formula	symmetry	functional	result	lab value
Zr3Al2N	P4132	r²SCAN	crystal density 5.64 g/cm3; energy relative to the most stable decomposition products 56 meV per atom; E_coh per atom 5.81 eV/atom; D(EF) 0.45 per eV per atom	-
NaCl-type NdTe	-	r²SCAN	crystal density 7.02 g/cm3; D(EF) 0.561 per eV per atom	density 7.4 g/cm³ (cubic, theoretical density)
Y11Rh4In9	Cmmm	r²SCAN	crystal density 6.91 g/cm3; energy relative to the most stable decomposition products -7 meV per atom; E_coh per atom 4.47 eV/atom; D(EF) 0.50 per eV per atom	-
Y7ScPd40Sn8	I4/mmm	r²SCAN	crystal density 9.75 g/cm3; energy relative to the most stable decomposition products 16 meV per atom; E_coh per atom 4.69 eV/atom; D(EF) 0.16 per eV per atom	-